{"compound": "Nb2VCo3(10-10) surface", "space_group": "P6_3/mmc", "method": "r²SCAN", "work function [eV]": 4.18}
{"compound": "PrBi3Se6", "space_group": "P2_1/m", "method": "HSE06", "remark": "4f levels left out", "calculated least direct gap [eV]": 1.35}
{"compound": "chalcopyrite-type BeSiP2", "method": "r²SCAN", "electronic permittivity by r2SCAN": 8.67}
{"compound": "Cd2As3I", "space_group": "C2/c", "method": "r²SCAN", "lattice thermal conductivity in its best direction at 300 K by the Boltzmann equation in r2SCAN [W/(m K)]": 1.78}
{"compound": "Li5Cu2Fe5O12", "space_group": "C2", "method": "HSE06", "remark": "with a line 93% as strong at 341 cm⁻¹", "frequency of the strongest infrared line in HSE06 [cm⁻¹]": 388}
{"compound": "LiScGeO4", "space_group": "Pnma", "method": "r2SCAN+U", "bulk modulus [GPa]": 104}
{"compound": "Fe6Ti4O15", "space_group": "P-1", "method": "r2SCAN+U, with HSE06's ε∞", "highest vibration at Γ, with the longitudinal shift [cm⁻¹]": 747, "largest principal refractive index": 2.63}
{"compound": "CsAu3Ga2(210) surface", "space_group": "Pnma", "method": "r²SCAN", "work function [eV]": 2.94}
{"compound": "Lu2UO6", "space_group": "Immm", "method": "HSE06", "calculated least direct gap [eV]": 3.11, "density [g/cm³]": 10.53, "energy above competing phases [meV/atom]": -9}
{"compound": "CaHfN2", "space_group": "R-3m", "method": "perturbation theory (r2SCAN)", "electronic permittivity, as AMSET was given it": 8.1}
{"compound": "Mg2HgTe3", "space_group": "Cmc2_1", "method": "r²SCAN", "formation energy [eV per atom]": -0.76}
{"compound": "Ca5Al2As6(041) surface", "space_group": "Pbam", "method": "r2SCAN+rVV10", "surface energy [J/m²]": 0.90}